Formula; Space group; Functional; Formation energy [eV atom⁻¹]
CdHf2N3; Pnma; DFT-r2SCAN; -1.2